Relaxed structures from a DFT study of Cu on Si's site at the 30° Shockley partial in Si (Fd-3m)

They can include metastable forms and reference structures, such as a clean host or a free molecule. Learned potentials proposed many of the starting structures, and made any amorphous part.

The defect in the dipole's cell (CuSi575, net moment 1 μB), relaxed in r2SCAN:
576
Lattice="20.5541 -18.8822 0.9265 19.5229 18.8822 -0.7957 0 0 15.3992" pbc="T T T"
Si 11.983 6.651 -0.264
Si 11.991 9.032 -0.308
Si 27.568 9.821 -0.275
Si 25.384 6.666 -0.186
Si 25.364 9.016 -0.191
Si 14.233 9.809 -0.196
Si 14.258 12.176 -0.175
Si 16.551 3.531 -0.081
Si 23.227 3.528 -0.074
Si 16.5 5.887 -0.147
Si 23.173 5.88 -0.128
Si 18.726 6.667 -0.122
Si 18.707 9.023 -0.137
Si 20.93 9.806 -0.137
Si 20.939 12.163 -0.107
Si 23.159 12.948 -0.136
Si 16.5 12.952 -0.114
Si 23.193 15.305 -0.069
Si 21.02 2.739 -0.044
Si 16.558 15.312 -0.042
Si 18.799 16.106 -0.019
Si 12.38 -0.411 0.143
Si 18.921 -0.399 0.085
Si 14.552 0.389 0.072
Si 21.128 0.385 0.065
Si 12.423 -2.779 0.267
Si 25.744 -2.763 0.281
Si 28.091 -6.662 0.425
Si 10.289 -6.036 0.431
Si 10.285 -3.727 0.435
Si 8.049 -6.729 0.55
Si 30.33 -5.864 0.543
Si 30.349 -3.484 0.51
Si 5.877 -2.773 0.667
Si 32.608 -2.731 0.847
Si 5.95 -0.392 0.846
Si 3.785 0.41 0.935
Si 39.534 -0.407 1.055
Si 37.337 0.395 1.1
Si 4.061 2.765 1.16
Si 6.33 3.53 1.244
Si 32.801 -0.384 1.265
Si 6.375 5.895 1.323
Si 33.103 3.599 1.414
Si 33.127 5.938 1.465
Si 8.624 6.646 1.526
Si 30.896 2.852 1.619
Si 28.701 6.696 1.583
Si 28.688 9.04 1.616
Si 10.878 9.829 1.598
Si 9.185 -0.624 1.718
Si 10.949 2.694 1.684
Si 26.558 3.495 1.743
Si 13.135 5.881 1.688
Si 26.511 5.862 1.711
Si 15.357 9.028 1.742
Si 24.254 9.798 1.742
Si 13.174 3.517 1.767
Si 19.842 5.88 1.812
Si 15.367 6.666 1.763
Si 22.06 6.663 1.797
Si 22.038 9.016 1.785
Si 17.589 9.808 1.785
Si 24.254 12.148 1.77
Si 17.607 12.168 1.813
Si 19.836 12.953 1.827
Si 28.8 -0.408 1.924
Si 17.68 2.742 1.867
Si 24.348 2.736 1.85
Si 19.897 3.525 1.87
Si 19.887 15.31 1.898
Si 22.111 16.107 1.879
Si 15.599 -0.401 2.045
Si 22.251 -0.408 1.997
Si 11.247 0.367 2.04
Si 17.805 0.39 2.008
Si 24.444 0.385 1.98
Si 17.952 -16.119 2.082
Si 20.18 -15.322 2.07
Si 20.234 -12.965 2.146
Si 20.176 -3.54 2.122
Si 15.727 -2.756 2.132
Si 22.392 -2.759 2.133
Si 15.816 -12.163 2.195
Si 22.465 -12.181 2.167
Si 15.819 -9.814 2.224
Si 22.483 -9.822 2.2
Si 18.035 -9.03 2.191
Si 18.014 -6.677 2.182
Si 24.706 -6.682 2.235
Si 13.57 -5.91 2.24
Si 20.231 -5.894 2.176
Si 13.528 -3.555 2.193
Si 26.901 -3.535 2.244
Si 30.862 0.595 2.241
Si 11.386 -9.074 2.337
Si 24.716 -9.043 2.252
Si 26.938 -5.896 2.321
Si 9.17 -2.885 2.326
Si 29.128 -2.719 2.345
Si 29.2 -9.853 2.415
Si 11.375 -6.734 2.365
Si 31.457 -6.675 2.493
Si 6.942 -5.956 2.493
Si 6.961 -3.618 2.542
Si 33.704 -5.912 2.672
Si 33.754 -3.547 2.748
Si 7.253 0.366 2.696
Si 36.017 -2.777 2.82
Si 2.712 -0.405 2.851
Si 0.519 0.399 2.899
Si 36.28 -0.42 3.026
Si 34.113 0.381 3.107
Si 7.475 2.706 3.152
Si 34.193 2.76 3.289
Si 32.025 6.712 3.409
Si 9.746 3.433 3.541
Si 29.787 3.707 3.51
Si 9.751 5.824 3.485
Si 29.786 6.017 3.523
Si 11.988 6.646 3.589
Si 25.397 6.658 3.647
Si 11.994 9.025 3.55
Si 25.372 9.013 3.649
Si 27.583 9.806 3.568
Si 14.318 2.737 3.735
Si 27.65 2.754 3.688
Si 16.495 5.882 3.705
Si 23.182 5.88 3.718
Si 18.721 6.664 3.729
Si 18.706 9.022 3.712
Si 14.232 9.81 3.657
Si 20.93 9.807 3.713
Si 14.256 12.178 3.683
Si 20.944 12.165 3.741
Si 16.497 12.952 3.743
Si 23.166 12.952 3.71
Si 27.691 0.387 3.832
Si 21.026 2.739 3.803
Si 16.545 3.524 3.772
Si 23.234 3.527 3.773
Si 16.552 15.311 3.819
Si 23.214 15.31 3.776
Si 18.79 16.105 3.838
Si 18.948 -0.398 3.931
Si 25.519 -0.406 3.933
Si 21.146 0.387 3.916
Si 21.27 -16.116 3.988
Si 16.877 -15.316 4.032
Si 23.513 -15.322 4.018
Si 19.056 -2.752 4.037
Si 14.444 0.386 3.956
Si 16.914 -12.96 4.102
Si 23.573 -12.963 4.095
Si 19.133 -12.174 4.08
Si 19.143 -9.817 4.113
Si 21.367 -9.035 4.122
Si 21.349 -6.679 4.11
Si 16.903 -5.894 4.108
Si 23.575 -5.901 4.144
Si 16.849 -3.541 4.058
Si 23.523 -3.545 4.081
Si 12.418 -2.776 4.124
Si 25.743 -2.752 4.129
Si 12.23 -0.429 4.05
Si 25.815 -12.188 4.165
Si 12.507 -9.838 4.235
Si 25.842 -9.821 4.191
Si 14.712 -9.032 4.159
Si 14.693 -6.682 4.154
Si 28.083 -9.042 4.312
Si 28.092 -6.663 4.271
Si 10.246 -5.918 4.287
Si 10.226 -3.556 4.298
Si 30.345 -3.46 4.322
Si 8.047 -6.729 4.397
Si 30.332 -5.846 4.373
Si 5.917 -2.792 4.51
Si 6.127 -0.429 4.634
Si 32.632 -2.739 4.664
Si 3.917 0.392 4.741
Si 30.926 0.605 4.699
Si 39.494 -0.408 4.946
Si 32.982 -0.404 5.006
Si 37.304 0.397 5.004
Si 4.079 2.756 5
Si 6.343 3.52 5.078
Si 33.13 3.612 5.233
Si 6.383 5.889 5.165
Si 30.93 2.862 5.341
Si 33.138 5.949 5.31
Si 8.629 6.647 5.372
Si 10.873 9.845 5.445
Si 13.126 5.87 5.545
Si 28.694 6.727 5.482
Si 28.687 9.062 5.49
Si 10.921 2.681 5.55
Si 13.158 3.502 5.624
Si 26.54 3.548 5.611
Si 26.499 5.9 5.576
Si 15.361 6.659 5.615
Si 22.063 6.662 5.644
Si 15.356 9.022 5.592
Si 22.038 9.015 5.632
Si 17.589 9.804 5.636
Si 24.254 9.796 5.584
Si 24.25 12.145 5.62
Si 28.984 -0.363 5.682
Si 17.687 2.744 5.715
Si 24.344 2.745 5.707
Si 19.903 3.526 5.718
Si 19.846 5.881 5.659
Si 17.611 12.164 5.663
Si 19.841 12.951 5.675
Si 19.895 15.309 5.743
Si 22.122 16.107 5.722
Si 17.835 0.392 5.841
Si 24.437 0.392 5.849
Si 17.952 -16.116 5.942
Si 20.18 -15.318 5.928
Si 15.637 -0.4 5.857
Si 22.245 -0.403 5.866
Si 20.234 -12.96 5.999
Si 15.825 -12.155 6.041
Si 22.464 -12.173 6.021
Si 18.039 -9.025 6.043
Si 18.015 -6.672 6.036
Si 20.232 -5.891 6.03
Si 13.537 -3.555 6.043
Si 20.178 -3.537 5.976
Si 15.735 -2.754 5.976
Si 22.394 -2.755 5.987
Si 11.09 0.348 5.99
Si 15.823 -9.806 6.075
Si 22.487 -9.813 6.051
Si 24.721 -9.032 6.104
Si 24.717 -6.669 6.084
Si 13.578 -5.908 6.084
Si 26.92 -3.509 6.087
Si 11.389 -9.067 6.164
Si 11.381 -6.731 6.167
Si 26.951 -5.877 6.165
Si 29.156 -2.688 6.164
Si 29.201 -9.852 6.264
Si 31.445 -6.654 6.341
Si 6.937 -5.961 6.346
Si 9.144 -2.874 6.303
Si 6.943 -3.623 6.42
Si 33.693 -5.901 6.526
Si 33.734 -3.534 6.606
Si 7.089 0.394 6.65
Si 35.996 -2.767 6.676
Si 2.773 -0.405 6.654
Si 0.579 0.399 6.717
Si 36.167 -0.402 6.913
Si 9.14 -0.621 6.96
Si 33.968 0.423 7.003
Si 7.446 2.725 7.023
Si 34.161 2.785 7.143
Si 29.847 3.566 7.334
Si 9.744 5.833 7.34
Si 32.031 6.721 7.256
Si 9.73 3.443 7.397
Si 29.828 5.921 7.361
Si 11.981 6.656 7.44
Si 11.988 9.039 7.399
Si 27.569 9.826 7.423
Si 27.661 2.774 7.525
Si 25.38 6.684 7.502
Si 25.361 9.028 7.501
Si 14.232 9.81 7.504
Si 14.256 12.177 7.527
Si 27.838 0.428 7.605
Si 14.332 2.736 7.581
Si 16.552 3.532 7.62
Si 23.23 3.529 7.627
Si 16.501 5.888 7.554
Si 23.175 5.883 7.572
Si 18.727 6.667 7.579
Si 18.708 9.023 7.563
Si 20.932 9.806 7.563
Si 20.94 12.162 7.593
Si 23.161 12.945 7.563
Si 16.499 12.953 7.587
Si 23.194 15.303 7.631
Si 25.637 -0.389 7.743
Si 21.024 2.74 7.657
Si 16.557 15.313 7.66
Si 18.799 16.106 7.682
Si 21.286 -16.115 7.833
Si 12.379 -0.411 7.844
Si 18.934 -0.396 7.798
Si 14.551 0.389 7.775
Si 21.147 0.388 7.786
Si 16.862 -15.315 7.885
Si 23.527 -15.322 7.86
Si 23.58 -12.962 7.94
Si 19.132 -12.171 7.932
Si 16.848 -3.534 7.911
Si 23.541 -3.53 7.93
Si 19.059 -2.749 7.892
Si 16.91 -12.957 7.953
Si 25.822 -12.19 8.01
Si 19.148 -9.814 7.964
Si 25.845 -9.82 8.039
Si 14.71 -9.03 8.01
Si 21.372 -9.029 7.973
Si 14.687 -6.68 8.008
Si 21.36 -6.671 7.96
Si 16.898 -5.888 7.961
Si 23.587 -5.888 7.993
Si 12.424 -2.779 7.967
Si 25.766 -2.738 7.976
Si 12.496 -9.815 8.085
Si 28.09 -6.652 8.122
Si 10.29 -6.035 8.13
Si 10.285 -3.726 8.134
Si 28.084 -9.035 8.161
Si 8.049 -6.725 8.248
Si 30.322 -5.822 8.226
Si 30.325 -3.427 8.181
Si 5.878 -2.775 8.368
Si 32.604 -2.718 8.527
Si 5.949 -0.393 8.547
Si 3.784 0.41 8.638
Si 39.544 -0.407 8.764
Si 37.35 0.397 8.813
Si 32.851 -0.375 8.926
Si 4.061 2.765 8.861
Si 6.33 3.533 8.945
Si 6.376 5.898 9.024
Si 33.12 3.619 9.107
Si 33.139 5.955 9.162
Si 8.624 6.654 9.226
Si 30.906 2.908 9.297
Si 28.705 6.724 9.291
Si 28.691 9.06 9.32
Si 10.869 9.86 9.298
Si 9.184 -0.625 9.416
Si 10.949 2.695 9.384
Si 26.54 3.58 9.437
Si 13.135 5.882 9.387
Si 26.503 5.922 9.412
Si 15.357 9.031 9.442
Si 24.256 9.797 9.444
Si 13.173 3.517 9.467
Si 19.845 5.88 9.512
Si 15.367 6.668 9.463
Si 22.062 6.664 9.498
Si 22.039 9.016 9.485
Si 17.59 9.809 9.485
Si 24.255 12.146 9.471
Si 17.606 12.169 9.514
Si 19.836 12.953 9.527
Si 28.838 -0.335 9.604
Si 17.683 2.744 9.567
Si 24.36 2.749 9.552
Si 19.9 3.526 9.571
Si 19.886 15.31 9.599
Si 22.112 16.105 9.58
Si 15.6 -0.399 9.747
Si 22.323 -0.392 9.708
Si 11.244 0.367 9.74
Si 17.807 0.391 9.711
Si 24.549 0.4 9.689
Si 17.96 -16.116 9.784
Si 20.186 -15.319 9.772
Si 20.238 -12.961 9.847
Si 20.196 -3.527 9.826
Si 15.729 -2.753 9.833
Si 22.42 -2.744 9.841
Si 30.916 0.639 9.817
Si 15.826 -12.151 9.894
Si 22.469 -12.174 9.868
Si 15.827 -9.803 9.924
Si 22.49 -9.813 9.901
Si 18.043 -9.02 9.891
Si 18.024 -6.667 9.883
Si 24.718 -6.667 9.936
Si 13.573 -5.904 9.941
Si 20.243 -5.882 9.878
Si 13.53 -3.551 9.893
Si 26.919 -3.506 9.946
Si 11.391 -9.062 10.04
Si 24.722 -9.031 9.953
Si 26.949 -5.872 10.02
Si 9.17 -2.885 10.026
Si 29.133 -2.659 10.041
Si 29.199 -9.843 10.116
Si 11.378 -6.725 10.066
Si 31.44 -6.63 10.194
Si 6.944 -5.958 10.194
Si 6.961 -3.619 10.243
Si 33.697 -5.901 10.368
Si 33.74 -3.539 10.441
Si 7.254 0.366 10.396
Si 36.008 -2.774 10.518
Si 2.713 -0.407 10.556
Si 0.521 0.399 10.607
Si 36.273 -0.419 10.732
Si 34.098 0.379 10.812
Si 7.476 2.707 10.852
Si 34.189 2.757 10.984
Si 32.037 6.725 11.109
Si 9.746 3.434 11.24
Si 29.807 3.738 11.208
Si 9.751 5.827 11.183
Si 29.801 6.041 11.227
Si 11.99 9.035 11.243
Si 11.986 6.652 11.285
Si 27.584 9.807 11.276
Si 14.318 2.737 11.433
Si 27.649 2.852 11.358
Si 16.495 5.883 11.404
Si 23.184 5.882 11.419
Si 18.722 6.665 11.428
Si 25.396 6.669 11.363
Si 18.707 9.023 11.412
Si 25.37 9.02 11.359
Si 14.23 9.816 11.355
Si 20.931 9.807 11.413
Si 14.25 12.185 11.381
Si 20.945 12.164 11.44
Si 23.168 12.95 11.412
Si 16.493 12.955 11.442
Si 21.031 2.742 11.504
Si 16.545 3.526 11.471
Si 23.239 3.529 11.475
Si 16.544 15.314 11.518
Si 23.215 15.308 11.476
Si 18.784 16.106 11.537
Si 18.964 -0.395 11.625
Si 21.17 0.39 11.608
Si 27.861 0.539 11.556
Si 21.272 -16.115 11.691
Si 16.875 -15.317 11.73
Si 23.515 -15.319 11.72
Si 19.063 -2.748 11.735
Si 12.227 -0.429 11.749
Si 25.67 -0.358 11.676
Si 14.44 0.386 11.653
Si 16.914 -12.96 11.802
Si 23.575 -12.959 11.796
Si 19.135 -12.169 11.781
Si 19.149 -9.811 11.813
Si 21.375 -9.024 11.822
Si 21.365 -6.664 11.812
Si 16.907 -5.89 11.807
Si 23.595 -5.877 11.846
Si 16.854 -3.537 11.757
Si 23.566 -3.515 11.789
Si 12.416 -2.775 11.824
Si 25.817 -12.182 11.866
Si 12.515 -9.828 11.936
Si 25.846 -9.813 11.891
Si 14.718 -9.025 11.859
Si 14.697 -6.677 11.854
Si 25.801 -2.715 11.852
Si 28.084 -9.027 12.014
Si 28.096 -6.642 11.974
Si 10.246 -5.916 11.989
Si 10.226 -3.555 11.998
Si 8.047 -6.728 12.102
Si 30.318 -5.791 12.086
Si 30.32 -3.373 12.068
Si 5.918 -2.793 12.21
Si 30.816 0.534 12.222
Si 6.129 -0.43 12.335
Si 32.627 -2.737 12.366
Si 3.921 0.392 12.442
Si 32.912 -0.403 12.689
Si 39.483 -0.407 12.65
Si 37.286 0.396 12.712
Si 4.08 2.756 12.7
Si 6.344 3.521 12.778
Si 33.098 3.572 12.925
Si 6.384 5.89 12.864
Si 30.895 2.774 13.02
Si 33.122 5.92 13.008
Si 8.63 6.649 13.07
Si 10.873 9.848 13.14
Si 10.922 2.681 13.248
Si 13.126 5.871 13.239
Si 28.699 6.715 13.192
Si 28.689 9.053 13.196
Si 13.158 3.502 13.32
Si 26.549 3.536 13.327
Si 26.503 5.891 13.288
Si 15.361 6.661 13.312
Si 22.063 6.663 13.344
Si 15.355 9.024 13.289
Si 22.038 9.015 13.333
Si 17.589 9.804 13.334
Si 24.254 9.795 13.293
Si 24.25 12.144 13.325
Cu 28.993 -0.343 13.388
Si 17.686 2.744 13.412
Si 24.348 2.744 13.409
Si 19.902 3.526 13.416
Si 19.846 5.881 13.358
Si 17.61 12.164 13.36
Si 19.84 12.951 13.373
Si 19.893 15.309 13.441
Si 22.121 16.107 13.42
Si 17.832 0.392 13.529
Si 24.466 0.391 13.545
Si 17.946 -16.117 13.643
Si 20.176 -15.317 13.628
Si 15.635 -0.4 13.55
Si 22.264 -0.402 13.557
Si 20.234 -12.959 13.699
Si 15.812 -12.171 13.74
Si 22.466 -12.168 13.72
Si 18.034 -9.031 13.742
Si 18.014 -6.676 13.735
Si 20.232 -5.892 13.728
Si 13.535 -3.557 13.742
Si 20.181 -3.537 13.672
Si 15.733 -2.755 13.673
Si 22.399 -2.754 13.684
Si 11.09 0.349 13.689
Si 15.817 -9.818 13.774
Si 22.492 -9.807 13.751
Si 24.727 -9.021 13.804
Si 24.731 -6.652 13.787
Si 13.577 -5.91 13.783
Si 26.982 -3.465 13.815
Si 11.389 -9.07 13.866
Si 11.38 -6.733 13.868
Si 26.969 -5.848 13.874
Si 29.201 -9.849 13.961
Si 31.441 -6.647 14.034
Si 6.937 -5.961 14.049
Si 9.144 -2.874 14.004
Si 29.219 -2.586 13.998
Si 6.943 -3.623 14.121
Si 33.689 -5.898 14.228
Si 33.729 -3.532 14.31
Si 7.091 0.394 14.349
Si 35.988 -2.767 14.377
Si 2.772 -0.405 14.352
Si 0.577 0.398 14.414
Si 36.116 -0.399 14.611
Si 9.141 -0.621 14.661
Si 33.891 0.415 14.707
Si 7.447 2.725 14.722
Si 34.138 2.773 14.844
Si 29.836 3.486 15.035
Si 9.745 5.832 15.037
Si 32.018 6.694 14.955
Si 9.731 3.442 15.096
Si 29.823 5.862 15.061
Si 27.663 2.649 15.207
Si 27.792 0.256 15.28
Si 14.331 2.737 15.279
Si 21.284 -16.116 15.532
Si 25.576 -0.417 15.482
Si 16.845 -15.324 15.584
Si 23.525 -15.323 15.558
Si 23.578 -12.964 15.639
Si 19.124 -12.179 15.631
Si 16.842 -3.54 15.608
Si 23.524 -3.55 15.629
Si 19.052 -2.753 15.585
Si 16.901 -12.967 15.653
Si 25.821 -12.193 15.709
Si 19.142 -9.822 15.662
Si 25.844 -9.824 15.738
Si 14.702 -9.043 15.709
Si 21.366 -9.037 15.672
Si 14.681 -6.69 15.706
Si 21.351 -6.682 15.659
Si 16.892 -5.895 15.658
Si 23.576 -5.903 15.692
Si 12.489 -9.836 15.784
Si 28.082 -9.043 15.861
